| Crystal | Symmetry | System | Functional | Remark | Local moment on the Re atom (charge +1, in its PAW sphere) [μB] | Local moment on the Re atom (charge 0, in its PAW sphere) [μB] |
|---|---|---|---|---|---|---|
| 4H-SiC | P63mc | Re on Si's site, on the 2b site with 4 C neighbours at a mean 1.89 Å | DFT-r2SCAN | the spin is unsure | 1.49 | 0.81 |